Simulation summary

Within RPBE//r2SCAN+rVV10, the etch step HBr(g) → Br (on 1 Ti) + H (on 1 O) (HBr splitting its H-Br bond, starting over Ti and O) on fluorinated anatase TiO2(001), with 4.7 terminal F per nm² (1.28 nm² surface cell) (remark: not checked against measurements; a higher saddle may lie on the way; the saddle covers only a later part of the step; the saddle covers only part of the step) is found to have a reverse barrier of 0.58 eV. an O vacancy close to the o-Hf0.5Zr0.5O2(100)/a-SiO2 heterointerface (1.8 Å into the amorphous SiO2 from interface 1, total charge 0, reaction: Si-Si + H2 → Si-H + H-Si) was studied in HSE06 (remark: one path at one site in one model; may include a change elsewhere in the stack; the products have a lower arrangement; not checked against measurements), where its reverse barrier equals 2.09 eV and its reaction energy (final less initial state) equals 0.27 eV. a Si dangling bond (backed by two Si and one O) near the interface of SiO2 on Si(001) (1.2 Å into the Si from interface 1, total charge +1, reaction: Si-H → bare Si + H in a nearby bond) was studied in r²SCAN (remark: one path at one site in one model; the same calculation in HSE06 missed its lab check), where its reverse barrier equals 0.44 eV. ordinary oxygen site in the vicinity of the interface of amorphous Al2O3 on amorphous In3GaZn2O8 (2.3 Å into the amorphous In3GaZn2O8 from interface 1, total charge +1, reaction: O-H → H on another O, sought towards the channel's middle) was studied in HSE06 (remark: one path at one site in one model; an end point may not be fully relaxed; not checked against measurements), where its reverse barrier equals 0.93 eV. The etch step *AlF3 + HCl(g) → *AlF3-Cl + H (on 1 O) (HCl splitting its H-Cl bond) on fluorinated α-Al2O3(1-102), with 8.2 terminal F and 8.2 bridging F per nm² (1.22 nm² surface cell) was studied in rev-vdW-DF2//r2SCAN+rVV10 (remark: not checked against measurements; a higher saddle may lie on the way; a lower path may exist; a surface atom is also pulled from its site; other bonds change too; the product isn't quite the equation's; the saddle covers only a later part of the step; the saddle covers only part of the step; the surface is metastable, as it has a lower form), where its reverse barrier equals 2.97 eV. Within HSE06-D3(BJ)//r2SCAN+rVV10, the etch step *Al + *OH + HBr(g) → *Al-Br + H2O(g) (HBr turning OH into H2O) on AlN(0001), with OH on three in four of the top Al atoms and H2O on the rest (1.00 nm² cell) (remark: not checked against measurements; a higher saddle may lie on the way; other bonds change too; the polar slab has an unscreened field; the saddle covers only a later part of the step; the saddle covers only part of the step; the saddle may be that of another motion; the surface is metastable, as it has a lower form) is found to have a reverse barrier (from the adsorbed products) of 0.10 eV. Within HSE06, an O vacancy near the interface of amorphous HfO2 on amorphous InGa3Zn2O8 (1.0 Å into the amorphous HfO2 from interface 1, total charge +1, reaction: H in the O vacancy → the vacancy + H on a nearby anion) (remark: one path at one site in one model; the products have a lower arrangement; not checked against measurements) is found to have a reverse barrier of 0.63 eV and a reaction energy (final less initial state) of 1.85 eV. Within RPBE//r2SCAN+rVV10, the etch step *GaCl + Cl2(g) → *GaCl-Cl + Cl (on 1 N) (Cl2 splitting its Cl-Cl bond; once the site has reacted with 1 Cl2) on unpassivated GaN(10-10) surface (0.99 nm² surface cell) (remark: not checked against measurements; a barrierless path may exist; a higher saddle may lie on the way; a lower path may exist; other bonds change too; the product is barely a minimum; the product isn't quite the equation's; the saddle covers only a later part of the step; the saddle covers only part of the step) is found to have a reverse barrier of 0.03 eV.